HfSe2 monolayer on a polar single-layer CuInP2Se6 substrate, √3×√3/1×1 supercell, twist angle 30°, polar layer strained to match, its polarization pointing toward HfSe2, which is on its Cu side
functional: optB86b-vdW
remark: not checked against measurements
interlayer cohesive energy: 22.27 meV Å⁻²
interlayer distance between facing atomic planes: 3.120 Å
V(top vacuum) − V(bottom vacuum): 0.218 V

hydroxylated α-Al2O3(0001) with a bridging OH density of 15.3 nm⁻², band of the bend of OH bonded to two Al (the 4th highest in wavenumber of 4 such; one mode per cell) at the reacting site after the step O-H* + O-HfCl3* → (O)2HfCl2* + HCl (earlier: HfCl4 binds at O-H and loses Cl as HCl), computational cell 1.4 nm² in area
functional: GGA-PBEsol
remark: not checked against measurements; the product may have lower forms; less sure, as it couples to atoms that were held
IR intensity per cell from the dynamic dipole normal to the surface: 0.7 km/mol

Ru(CH3C(O)CC(CH3)O)(acac)(CO)2 adsorbed on Al-terminated RuAl(100), acac: acetylacetonate
functional: rev-vdW-DF2
remark: a bond is so stretched that an adsorbate may be little more than its pieces
longest Ru-C bond length in the adsorbate: 1.85 Å

bare amorphous InGaZnO4, etch step PF3(g) → F (on 1 In and 1 Zn) + PF2 (on 1 O) (PF3 breaking its P-F bond), 1.16 nm² cell
functional: RPBE//r²SCAN+rVV10
remark: not checked against measurements; one patch of a glass that a learned potential made
activation barrier relative to the adsorbed reactants: 0.50 eV
transition-state energy minus the sum of the isolated reactant energies: 0.70 eV
reverse barrier: 1.18 eV
E_a,overall (largest value of later-state energy minus earlier-state energy): 0.70 eV

the aqueous cleavage of the Si-N bond of Si(OH)-NH at a corner of the cage Si4(NH)6, whose other corners bear H (a cluster model of silicon nitride) by OH⁻, 3 further explicit waters, etchant at 1 mol/L, associative path
functional: ωB97M-V/SMD//B3LYP-D4
remark: this method missed its lab check; the change with temperature is unreliable; ωB97M-V's Si-N barriers are far below those from measured etch rates
ΔG‡(80 °C, largest rise from reactants or any earlier minimum): 60.5 kJ mol⁻¹
log10 of the per-bond transition state theory rate in s⁻¹ at 80 °C in 1 M etchant: 3.9

NH2- and NH-covered beta-phase Si3N4(0001) (6.0 and 6.0 per nm², respectively), N atom (in C6H18HfN3; bonded to 2 C and Hf; accepting an H bond from N; one of 3 alike) of the adsorbed product of the step N-H* + HfCp(NMe2)3 → N-Hf(NMe2)3* + CpH, θ = 0.67 nm⁻²
functional: HSE06 ΔSCF on r²SCAN+rVV10 geometries
remark: not checked against measurements; the product may have lower forms
nitrogen 1s binding energy relative to that of N bonded to 2 C and one Hf in cyclopentadienyl tris(dimethylamino)hafnium vapour: -1.61 eV

gaseous SiMe2Cl, name: chlorodimethylsilicon
functional: ωB97M-V//ωB97X-D3(BJ)
cation relaxation energy (E_relaxed − E_neutral geometry): -1.13 eV
anion relaxation energy (E_relaxed − E_neutral geometry): -0.75 eV

an extra O atom in amorphous Ta4N, in one cell, at the highest saddle of the easiest endless path, with nearby atoms Ta 2.02, Ta 2.05, Ta 2.08, Ta 2.09 Å away, without zero-point energy
functional: RPBE on rescaled r²SCAN geometries
remark: not checked against measurements; a most stable site has a host atom moved to another place, and a lower one may have been missed; for H in metallic glasses such barriers are mostly above the measured ones; a learned potential made the glass
E_a,diff: 1.66 eV

reaction Cu(acac)2* → Cu(CH3C(O)CHC(CH2)O)(acac)* + H* on Al-terminated θ-CuAl2(001) precovered with 21.9 Cu per nm², 1.83 nm² cell, acac: acetylacetonate
functional: optB88-vdW//rev-vdW-DF2
remark: the same calculation in rev-vdW-DF2 missed its lab check on clean surfaces' barriers; the surface itself rearranges; the layer rearranges into a lower form than its reference; an adsorbed state may be short-lived; it may split as it lands; counts from the reactant's rearranged layer; the top may be too high, as its layer is in a higher form than the reactant's; the layer is metastable
intrinsic activation energy of the surface step, from the adsorbed reactant: 0.98 eV

clean Ru(0001), reaction MoO2Cl2 → MoO2Cl* + Cl* at a full inhibitor layer of butanal (bound by butanal → C4H7O* + ½ H2; 3.8 per nm²), less one molecule per cell,, A = 1.57 nm², P = 10 Pa
functional: transition-state theory on optB88-vdW//r²SCAN+rVV10
remark: not checked against measurements; the inhibitors move aside, over an unknown barrier; the product can fall back, so it assumes a further step that takes 1 s; with estimated vibrations
log10 of the net rate per site in s⁻¹ at 250 °C, for this reaction in the absence of competing ones: -0.6
log10 of the net rate per site in s⁻¹ at 400 °C, for this reaction in the absence of competing ones: -0.5
log10 of the net rate per site in s⁻¹ at 550 °C, for this reaction in the absence of competing ones: -0.4

gaseous As2, name: diarsenic
functional: ωB97M-V//ωB97X-D3(BJ)
IP_vert: 9.50 eV
adiabatic ionization potential: 9.37 eV

clean W(110), H2 adsorbed on a full inhibitor layer of aniline (bound by aniline → C6H6N* + ½ H2; 2.0 per nm²), A = 1.48 nm², P = 10 Pa
functional: transition-state theory on rev-vdW-DF2//r²SCAN+rVV10
remark: r2SCAN+rVV10 missed its lab check on layers' densities and losses; includes a rearrangement of the surface; the adsorbed molecule has a nearly broken bond
lg θ_eq for molecular adsorption at 250 °C, with no reactions considered: -8.4

gas-phase reaction SiMe2(OMe)2 + HF → SiMeF(OMe)2 + CH4
functional: ωB97M-V//PBE0-D3(BJ)
remark: not checked against measurements; the barrier from the reactants' complex may be much higher
ΔH^‡ at 298 K for one step, referenced to isolated reactants: 126.2 kJ mol⁻¹
activation Gibbs energy ΔG‡ at 298 K and 1 bar for a single step, with separated reactants as the zero of energy: 172 kJ mol⁻¹
activation Gibbs energy ΔG‡ at 500 K and 1 bar for a single step, with separated reactants as the zero of energy: 204 kJ mol⁻¹
activation Gibbs energy ΔG‡ at 700 K and 1 bar for a single step, with separated reactants as the zero of energy: 235 kJ mol⁻¹

AlN(10-10), with one NH2 on each top Al and one H on each top N, surface N atom (bonded to 3 H and Al; donating an H bond to Cl, donating an H bond to N; 0.1 Å above the adsorbate-free surface's top heavy atom) beside reacted HCl (split into Cl (with no bond to the surface) and H (on N)), coverage 1.08 per nm²
functional: r²SCAN on r²SCAN+rVV10 geometries
remark: other products may be lower
ground-state q_Bader(N): -1.51 e
net Bader charge of the core-ionized nitrogen atom, core-hole charge included: -1.43 e

Rh(NH3)⁺ + CO + 2e⁻ channel in electron ionization of gas-phase Rh(CO)(NH3)
functional: CCSD(T)//ωB97X-D3(BJ)
remark: not checked against measurements; a large triples correction
0 K thermochemical threshold energy: 8.79 eV

diamond cubic Si, (F_i + O_i) complex, Cs-symmetric defect, net charge -1
functional: HSE06 at r²SCAN's lattice
mean bond length d_O–Si from the defect O to its 2 nearest Si atoms (64-atom host supercell, 1×1×1 k-mesh): 1.643 Å
length of the F–Si bond at the defect center in a supercell of 64 lattice sites with single-k-point sampling: 1.843 Å

hydroxylated m-ZrO2(-111) at a bridging OH coverage of 4.5 nm⁻², Zr atom (in C7H12NOZr; bonded to O, N and 5 C, and to 2 O of the surface) of the adsorbed product of the step O-Zr(C5H5)(NMe2)2* + H2O → O-Zr(C5H5)(NMe2)(OH)* + HNMe2 (earlier: ZrCp(NMe2)3 binds at O-H and loses NMe2 as HNMe2), θ = 0.75 nm⁻²
functional: HSE06 ΔSCF on r²SCAN+rVV10 geometries
remark: its lab check passed, but had no case like this; its calibration, in a metal, may not carry over; the product may have lower forms; less sure for a transition metal in a compound
binding energy E_b of the zirconium 3d5/2 level with respect to the vacuum level of the surface without adsorbates (calibrated to one measured line): 185.81 eV

triclinic IrTe2 in P-1, r2SCAN structure, axes a < b < c
functional: r²SCAN
remark: without dispersion, so weakly bound layers or chains may lie too far apart
average carrier speed at the Fermi level: 5.99 ×10⁵ m/s

gas-phase dissociative electron attachment e⁻ + SiH2(OMe) → SiH2⁻ + OCH3
functional: ωB97M-V//ωB97X-D3(BJ)
remark: not checked against measurements
0 K thermochemical threshold energy: 2.58 eV

non-crystalline In–Ga–Zn oxide with [In]:[Ga]:[Zn] = 1:1:2, O atom (bonded to 1 In and 3 Zn at 1.94 to 2.21 Å), defect-free quenched configuration #2
functional: r²SCAN
remark: such values missed their lab check; a learned potential made the glass; the sign means little, as η is near 1
C_Q(¹⁷O): -2.63 MHz
electric field gradient asymmetry parameter: 0.90

α-quartz SiO2 in P3221, no. 154, (F_O + V_Si) complex, charge -3, atom: Si with 1 F at 1.58 Å and 3 O at 1.61 to 1.63 Å, 1.6 Å from the defect
functional: r²SCAN ΔSCF
remark: such values missed their lab check; the frozen core may make Si's shifts 10 to 20% too large
final-state contribution to the Si 2p core-level shift relative to the perfect crystal: 0.11 eV

non-crystalline In–Ga–Zn oxide with [In]:[Ga]:[Zn] = 2:2:1, In atom (bonded to 6 O at 2.13 to 2.51 Å), defect-free quenched configuration #8
functional: LAK on r²SCAN geometries
remark: such values missed their lab check, which had only other elements; a learned potential made the glass
quadrupole coupling constant C_Q of ¹¹⁵In: -137 MHz

Rh(CH3)(PF3)2* + H* -> Rh(PF3)2* + CH4* on Al/Rh-terminated RhAl (110)
functional: r²SCAN+rVV10//rev-vdW-DF2
remark: the same calculation in rev-vdW-DF2 missed its lab check
activation energy relative to the separately adsorbed reactants: 0.52 eV

surface decomposition of Co(PF3)* to Co* + PF3* over Co(0001)
functional: harmonic transition-state theory on optB88-vdW//rev-vdW-DF2
remark: the same calculation in rev-vdW-DF2 missed its lab check on barriers; a bond is so stretched that an adsorbate may be little more than its pieces; a ligand is bound by another atom than usual; no saddle, as the path falls straight to the products
200 °C forward rate constant, log10(k/s⁻¹): 12.7
300 °C forward rate constant, log10(k/s⁻¹): 12.6
400 °C forward rate constant, log10(k/s⁻¹): 12.5

Al in Fm-3m, Ca on Al's site at the coherent twin boundary on (111)
functional: r²SCAN (VASP)
ΔV_rel at a site remote from the fault plane: 17.4 Å3

an isolated pair of neutral Br and Ir atoms, lowest electronic state found, relative to the separate atoms
functional: scalar-relativistic r²SCAN
remark: not checked against measurements
V(r = 0.8 Å): 562.6 eV
V(r = 0.9 Å): 346.7 eV
V(r = 1 Å): 215.7 eV

the aqueous equilibrium [ZnF2(H2O)4] + F⁻ ⇌ [ZnF3(H2O)2]⁻ + 2 H2O
functional: DLPNO-CCSD(T)/CBS//B3LYP-D4 plus ωB97M-V/SMD solvation with no outer waters
remark: the same calculation in ωB97M-V/SMD missed its lab check; the method's mean absolute error on like measurements is 9.5 log units
log10 of the complex formation constant at 25 °C: 14.0

conversion of surface-bound CO to surface C and surface O on molybdenum (110) already carrying 7.1 CO per square nanometre, slab area 1.12 × 10⁻¹⁴ cm² per cell
functional: harmonic transition-state theory on r²SCAN+rVV10//rev-vdW-DF2
remark: the same calculation in rev-vdW-DF2 missed its lab check on clean surfaces' barriers; the barrier may be too high, as the path starts above the reactants' lowest state
200 °C forward rate constant, log10(k/s⁻¹): -0.6
300 °C forward rate constant, log10(k/s⁻¹): 1.6
400 °C forward rate constant, log10(k/s⁻¹): 3.1

dissociative electron ionisation of an isolated OsO2 molecule into OsO⁺, atomic oxygen and 2 outgoing electrons
functional: CCSD(T)//ωB97X-D3(BJ)
remark: not checked against measurements; a large triples correction; a ground state's spin is unsure
0 K thermochemical threshold energy: 15.34 eV

bcc Mo(110) / 4 atomic planes of W2N (fcc metal with ordered N in half of its octahedral holes)(001) / bcc Mo(110) junction, bottom-up layer order, 8:3:8 surface meshes in the common cell, largest strain 2.6%, in-plane misorientation of close-packed rows 8° between layers 1 and 2 and 8° between layers 2 and 3
functional: r²SCAN
remark: an idealized interface; a layer is distorted or partly rebuilt; a lower structure may exist
interplanar separation across the lower Mo/W2N interface: 2.22 Å
shortest Mo–N interatomic distance at the lower Mo/W2N interface: 2.11 Å
shortest Mo–W interatomic distance at the lower Mo/W2N interface: 2.47 Å

3C-SiC (F-43m) with P on 1.56% of the C sites (7.6×10²⁰ cm⁻³), periodic array of neutral dopants, at the undoped r2SCAN lattice, no spin-orbit coupling
functional: TASK on r²SCAN geometries
remark: not checked against measurements
E_F − E_CBM: 0.430 eV

tetragonal MoSi2 in I4/mmm, no. 139, W_Mo center
functional: RPBE
remark: not checked against measurements
formation energy above that of the most favorable W site, at the Mo-rich extreme where the formation energy of a native defect falls to zero: 0.37 eV
formation energy above that of the most favorable W site, at the Si-rich extreme where the formation energy of a native defect falls to zero: 0.00 eV
defect formation energy relative to the lowest-energy W site, with chemical potentials halfway between their extremes: 0.00 eV